Calculated properties

* freestanding (001)-oriented antipolar Pbca ZrO₂ thin film with a thickness of 6 cation layers, indexed on a 10.1 × 5.3 × 5.1 Å cell, bare, doped with 2 N for O and 1 O vacancy per 53 Å² cell, dopants in the outermost cation layer: one-shot HSE06 on r²SCAN+rVV10 orbitals and geometries (remark: not checked against measurements; includes a lasting rearrangement of the host) E_sol (NH₃ in, H₂O out) 2.302 eV per N